Calculated properties

formula & system & functional & remark & result \\
\hline
a free-standing (110) film of 16 cation layers cut from monoclinic (P21/c) HfO2 & bare & r²SCAN+rVV10 & the same calculation in HSE06 missed its lab check; the k-mesh can miss a band edge & ionisation energy (from the bulk band edge, mean of both faces) 6.21 eV \\
M-phase (P21/c) ZrO2 (011) film with 8 layers of metal ions and vacuum on both sides & 1 O replaced by 2 Cl apiece on each surface per 38 Å² cell & one-shot HSE06 on r²SCAN+rVV10 orbitals and geometries & not checked against measurements; the k-mesh can miss a band edge & ionisation energy (mean of both faces) 9.25 eV; electron affinity (mean of both faces) 4.02 eV; calculated band gap (counting any surface states) 5.22 eV \\
freestanding (001)-oriented tetragonal Hf0.5Zr0.5O2 (P42/nmc) thin film with a thickness of 6 cation layers & indices in the a, b, c = 3.6, 3.6, 5.2 Å setting, Hf/Zr alternating plane by plane, after adsorption of 2 HF per side per 26 Å² cell & one-shot HSE06 on r²SCAN+rVV10 orbitals and geometries & this method missed its lab check; it may have no barrier to the lower form; sensitive to the arrangement of H; only metastable; the k-mesh can miss a band edge & ionisation energy (from the bulk band edge, mean of both faces) 8.74 eV \\